Simulation summary

4H-SiC, P on the Si site adjacent to the Si vacancy (PSi–VSi), 4H polytype, charge -3, on the Si site with 4 C at 1.88 to 1.89 Å and the Si site with 4 C at 1.89 to 1.90 Å, atom: C with 3 Si at 1.77 Å, 2.1 Å from the defect by r2SCAN ΔSCF (remark: such values missed their lab check) -> ΔE$_B$(C 1s) relative to the same site in the perfect lattice -3.04 eV, C 1s BE shift referenced to the mean over C sites in the pristine host -3.07 eV, initial-state contribution to the C 1s core-level shift relative to the same site in the perfect crystal -2.90 eV, screening contribution to the C 1s binding-energy shift with respect to the corresponding site in the pristine crystal -0.14 eV
unsupported (100) nanosheet comprising 6 cationic layers of orthorhombic Pca21-Hf$_{0.5}$Zr$_{0.5}$O$_2$, polar axis c, Hf and Zr in alternate planes, with 1 × (O replaced by 2 F) on each face per 26 Å² cell by r2SCAN+rVV10 (remark: not checked against measurements) -> tensile (+) or compressive (−) surface stress along the cell's 5.04 Å axis 0.02 N/m, surface stress f$_⊥$ (perpendicular to the 5.04 Å cell edge, positive for tension) -0.61 N/m, shear surface stress along the 5.04 Å cell edge (absolute value) 1.76 N/m
the reaction CH3C(C)C(CH2)CH2* + O* → CH3C(C)C(CH)CH2* + OH* on Ru(10-15) by harmonic transition-state theory on rev-vdW-DF2 (remark: this method missed its lab check on barriers; a much lower path may exist) -> 200 °C forward rate constant per site at unit coverages, log10(k/s⁻¹) -5.8, 300 °C forward rate constant per site at unit coverages, log10(k/s⁻¹) -2.6, 400 °C forward rate constant per site at unit coverages, log10(k/s⁻¹) -0.3, log10 of the reverse rate coefficient in s⁻¹ per surface site at 300 °C, for unit coverages of the reacting species 1.4
Hf [P6$_3$/mmc], interstitial Cu diffusion by RPBE on r2SCAN geometries (remark: the same calculation in r2SCAN missed its lab check; a lower path may be missing) -> highest saddle-point energy relative to the substitutional solute 2.11 eV
amorphous HfSiO4, one He atom, at one cell's bottleneck, in a ring of 3 Hf, 4 Si and 7 O atoms, centred 1.92 Å from the nearest atom of the undisturbed glass, closest contact He to O 2.16 Å, at the transition state by r2SCAN+rVV10 (remark: a learned potential made the glass) -> Bader charge on He -0.02 e, greatest distance moved by any atom of the glass 0.27 Å, glass-network distortion energy ΔE$_{dist}$ 0.18 eV
amorphous indium gallium zinc oxide with an atomic ratio of In:Ga:Zn = 5:1:6, Zn atom (bonded to 4 O; 3.80 Å from the defect) at interstitial H (charge -1; as H on metal; nearest metals Zn at 1.6 Å, In at 2.0 Å, Zn at 3.0 Å, Ga at 3.1 Å and Zn at 3.2 Å) by LAK on r2SCAN geometries (remark: such values missed their lab check; a learned potential made the glass; usually not the lowest form at this charge) -> electric quadrupole interaction constant C_Q(⁶⁷Zn) -12.8 MHz
Br⁻ production by DEA to gas-phase RuBr(CO)$_3$ with Ru(CO)$_3$ as the neutral fragment by r2SCAN-D4//ωB97X-D3(BJ) (remark: not checked against measurements) -> thermochemical threshold E$_{th}$(0 K) -0.30 eV
the reaction SiH3N(CH3)2* → SiH2N(CH3)2* + H* on Si-terminated Mo3Si(110) by RPBE//rev-vdW-DF2 (remark: not checked against measurements) -> energy change of the surface reaction, each species adsorbed on its own 0.28 eV
amorphous indium zinc oxide with an atomic In:Zn ratio of 5:1, O atom (bonded to 4 In; 2.80 Å from the defect) at an O vacancy (charge +2; the missing O was bonded to 3 In and 1 Zn; nearest metals Zn at 2.5 Å, In at 2.6 Å, In at 2.7 Å, In at 2.7 Å and In at 3.0 Å) by LAK on r2SCAN geometries (remark: such values missed their lab check; a learned potential made the glass) -> ¹⁷O quadrupolar coupling constant C_Q -2.19 MHz
tetragonal (P4mm) BaTiO$_3$(001) sandwiched between SrO-terminated SrRuO$_3$(001) electrodes under short-circuit conditions, 17 cation planes thick, ending in TiO2, at -1% biaxial strain, cubic perovskite SrRuO3 strained to fit the film, abrupt single-domain model, at the interface that the polarization points away from by r2SCAN+rVV10 (remark: not checked against measurements) -> areal density of contacts between titanium in the film and oxygen in the electrode 6.5 per nm², minimum d(Ti–O) across the interface (film Ti, electrode O) 2.02 Å, average Ti(film)–O(electrode) contact distance 2.02 Å, areal density of contacts between oxygen in the film and strontium in the electrode 26.0 per nm², minimum d(O–Sr) across the interface (film O, electrode Sr) 2.67 Å, average O(film)–Sr(electrode) contact distance 2.67 Å
CH3COOH adsorbed on clean NiAl(110), coverage 1.08 per nm², intact by r2SCAN+rVV10 (remark: this method missed its lab check; at best metastable, as a reacted form is lower in r2SCAN+rVV10) -> adsorption energy E$_{ads}$ (negative = exothermic) -0.96 eV
Ag(111)–Cu(111) junction of two fcc metals, listed from the bottom up, matched at 3:4 surface cells, strained by up to 0.3%, each crystal's close-packed rows turned from the last one's by 30° by RPBE (remark: the same calculation in r2SCAN missed its lab check; an idealized interface) -> work of adhesion between the lower Ag and the upper Cu 1.32 J m-2
Bi adatom on free-standing 1L 1H-MoTe$_2$ with one V_Mo point defect by rev-vdW-DF2 on r2SCAN+rVV10 geometries (remark: not checked against measurements; a trap on the path costs more to leave; leaving the opening costs more) -> through-plane migration barrier across the sheet from the landing site 1.22 eV
anatase cell of 8 TiO$_2$ units in which neodymium replaces 1 of the titanium atoms and fluorine replaces 1 of the oxygen atoms, lowest arrangement found, stress-free by HSE06 on r2SCAN+rVV10 geometries (remark: the same calculation in r2SCAN+rVV10 missed its lab check; the rutile cell is partly reconstructed; these methods wrongly put other TiO2 phases below rutile) -> ΔE$_{tot}$ w.r.t. the rutile-type phase -89.5 meV per formula unit
gas-phase abstraction Ir(acac)(CO)2 + CH3 → Ir(CH3C(O)CHC(CH2)O)(CO)2 + CH4, acac: acetylacetonate by PBE0-D3(BJ)//ωB97X-D3(BJ) (remark: the same calculation in ωB97M-V missed its lab check on activation energies) -> enthalpy of activation at 298 K (doublet pathway, from separated reactants) 21.8 kJ/mol
amorphous In-Ga-Zn oxide (In:Ga:Zn = 1:2:1), Zn atom (neighbours O at 1.87, 1.87 and 2.04 Å; nearest metal Ga at 3.18 Å; 2.24 Å from the defect) at an O vacancy (charge +2; the missing O was bonded to 1 Ga and 3 Zn; nearest metals Zn at 2.2 Å, Zn at 2.4 Å, Ga at 2.7 Å, Zn at 2.9 Å and In at 3.5 Å) by r2SCAN ΔSCF (remark: not checked against measurements; a learned potential made the glass; without the cell's charged background, about 0.2 eV higher per unit of positive charge) -> Zn 2p BE shift vs. mean Zn BE of the defect-free film 0.91 eV
the gas-phase dissociation WClBr4⁺ → WBr4 + Cl⁺ by ωB97M-V//ωB97X-D3(BJ) (remark: not checked against measurements; far from the other functionals) -> energy of dissociation at 0 K 6.95 eV
bare buckled-dimer Si(100)-p(2×2) + H (3.4 nm⁻²), recoil ejection of SiH from the surface, kick along the outward normal to the group SiH as a whole, which has 3 Si-Si bonds to the surface and whose Si lies 1.39 Å below the highest atom, 1.18 nm² cell at 0 K, one trajectory after a recoil of 9.649 eV by r2SCAN molecular dynamics -> E$_k$ of SiH normal to the surface (t = 76.25 fs) 1.18 eV, E$_k$ of SiH normal to the surface (t = 94.46 fs) 0.97 eV, E$_k$ of SiH normal to the surface (t = 115.8 fs) 0.69 eV
H3O⁺-assisted cleavage of the Nb–O bond by HF in water for the NbO(OH)2-ONbO(OH)2 cluster model of Nb2O5, with 3 extra explicit solvent waters and 1 molar etchant (already assembled), an alternative to the lowest-lying pathway found, new ligand first attaches to the metal center by r2SCAN-D4/SMD//B3LYP-D4 (remark: this method missed its lab check; the metal has fewer neighbors than in many solids, so may react far more easily than its film; the metal may hold too few waters; ωB97M-V's barriers on metals are below measured ones; forms with a further bridge, which can be much lower, were left out) -> free energy of activation ΔG$_{act}$ (25 °C, max. rise from reactants or any prior minimum) 41.8 kJ/mol
amorphous indium gallium zinc oxide with an atomic ratio of In:Ga:Zn = 2:1:3, Zn atom (neighbours O at 1.91, 1.97 and 2.08 Å; H at 1.61 Å; nearest metal Zn at 3.03 Å; 1.61 Å from the defect) at an O vacancy holding one H (charge -1; as H on metal; the missing O was bonded to 2 In and 1 Zn; nearest metals Zn at 1.8 Å, In at 2.1 Å, In at 2.3 Å, In at 3.3 Å and In at 3.4 Å) by r2SCAN ΔSCF (remark: not checked against measurements; a learned potential made the glass; metals trap two of the electrons, and in HSE06 such forms are almost never as stable as charge +1; includes a lasting rearrangement of the glass; without the cell's charged background, about 0.2 eV higher per unit of positive charge) -> Zn 2p BE shift vs. mean Zn BE of the defect-free film 0.41 eV
aqueous reaction H2O + Si(OH)2(NHSiH3)(OP(O)(OH)2) → SiH3(NH2) + Si(OH)3(OP(O)(OH)2), undissociated molecules at 1 mol/L in pure water, no explicit solvent by PBE0-D3(BJ)/SMD//B3LYP-D4 (remark: checked against only a few measurements) -> Δ$_r$G(25 °C) -31.5 kJ/mol
180°-twisted PtSe$_2$ bilayer with AbC CbA stacking, at +2% biaxial strain, sites lettered from the bottom, anions in capitals by optB86b-vdW (remark: not checked against measurements; sensitive to the choice of valence shells) -> E$_{tot}$ − E$_{tot}$(AbC AcB stacking) 148.09 meV per unit cell, interlayer separation measured between the facing planes of atoms 3.724 Å
the gas-phase dissociative ionization e⁻ + RhCl4 → RhCl3 + Cl⁺ + 2 e⁻ by CCSD(T)//ωB97X-D3(BJ) (remark: not checked against measurements; a ground state's spin is unsure) -> thermochemical threshold E$_{th}$(0 K) 14.81 eV
a-InGaZnO$_4$ obtained at a quenching rate of 3 K ps⁻¹, Ga atom (bonded to 4 O; 2.34 Å from the defect) at interstitial H (charge +1; as a hydroxyl; nearest metals Ga at 2.3 Å, In at 2.5 Å, In at 2.8 Å, In at 3.1 Å and Zn at 3.2 Å) by HSE06 on r2SCAN geometries (remark: such values missed their lab check; a learned potential made the glass) -> C_Q(⁷¹Ga) 16.7 MHz
cleavage of adsorbed COH into OH* and C* at the CsCl-type RuSi(110) surface terminated by Ru and Si atoms by r2SCAN+rVV10//rev-vdW-DF2 (remark: the same calculation in rev-vdW-DF2 missed its lab check; the surface itself rearranges) -> activation barrier relative to the adsorbed reactant 1.14 eV
gas-phase dissociative ionization e⁻ + Zn(NEtMe) → Zn + NEtMe⁺ (rearranged) + 2 e⁻ by r2SCAN-D4//ωB97X-D3(BJ) (remark: not checked against measurements) -> thermochemical threshold E$_{th}$(0 K) 5.83 eV
Au$_2$Be [I4/mmm], averaged over orientations, single crystal with fully diffuse surfaces by PBEsol + a Boltzmann size-effect model (remark: not checked against measurements; its bulk resistivity comes from a calculation that missed its lab check) -> 295 K resistivity of a 5 nm-thick film 14.7 uOhm cm, 295 K resistivity of a 10 nm-thick film 10.9 uOhm cm, 295 K resistivity of a 20 nm-thick film 8.79 uOhm cm, 295 K resistivity of a 50 nm-thick film 7.52 uOhm cm
bare (111) face of copper, reaction [C8H17S]* + HfCl4 → Cl* + [C8H17S]HfCl3 at a full inhibitor layer of 1-octanethiol (bound by OctSH → C8H17S* + ½ H2; 6.1 per nm²), 1.48 nm² cell, gas at 10 Pa by transition-state theory on rev-vdW-DF2//r2SCAN+rVV10 (remark: not checked against measurements; from a constrained structure, not a true saddle; the final products' energy is unknown; with estimated vibrations) -> log10 of the site-normalised net rate (s⁻¹) at 150 °C, parallel reactions not considered -44.0, log10 of the site-normalised net rate (s⁻¹) at 250 °C, parallel reactions not considered -35.6, log10 of the site-normalised net rate (s⁻¹) at 350 °C, parallel reactions not considered -29.9
alpha-quartz SiO2 [P3221], Cu on Si's site, in the growth that favours it most, with chemical potentials relative to the elements of -0.47 eV for Cu and -6.86 eV for Si by r2SCAN with HSE06 band edges (remark: not checked against measurements) -> E$_f$(q = +1, E$_F$ = E$_{VBM}$) 3.51 eV, E$_f$(q = 0, E$_F$ = E$_{VBM}$) 4.33 eV, E$_f$(q = -1, E$_F$ = E$_{VBM}$) 6.83 eV, defect formation energy with E$_F$ halfway between the VBM and CBM 2.94 eV
amorphous indium gallium zinc oxide with an atomic ratio of In:Ga:Zn = 1:3:2, Zn atom (bonded to 5 O; to 4 O without the defect; 2.76 Å from the defect) at interstitial H (charge -1; as a hydroxyl; nearest metals Zn at 2.4 Å, Zn at 2.5 Å, Ga at 2.5 Å, Zn at 2.8 Å and In at 3.1 Å) by r2SCAN meta-GGA (remark: not checked against measurements; a learned potential made the glass; metals trap two of the electrons, and in HSE06 such forms are almost never as stable as charge +1; includes a lasting rearrangement of the glass; without the cell's charged background, about 0.2 eV higher per unit of positive charge; with the core hole its sign may differ) -> initial-state zinc 1s core-electron binding energy minus its mean value in the film without defects -0.25 eV, defect-induced initial-state shift in the Zn 1s binding energy of the same atom -0.42 eV
HfO2 [Pca21], Al on Hf's site, charge +1, spin 1, about C1 symmetry, nucleus: O with 3 Hf at 2.04 to 2.12 Å, 2.65 Å from the atom with the most spin by r2SCAN on HSE06 geometries (remark: a lower, rearranged state exists; the electron may be partly the host's own) -> ¹⁷O nuclear quadrupole coupling e²Qq/h 0.89 MHz, integrated spin magnetization in the atom's Voronoi volume 0.047 electrons
Al_Ru substitution at the Σ3 (111)[1$\bar{1}$0] STGB in CsCl-type RuAl, 6.49 solute atoms per nm² by r2SCAN + Landauer transport (remark: this method missed its lab check on pure metals' clean boundaries; may not be converged) -> solute-induced increase in specific grain boundary resistance 1.26 fΩ m², RA 2.76 fΩ m², mean electron reflectance 79.3 %, ballistic Landauer conductance per unit area 0.2872 ×10¹⁵ S/m²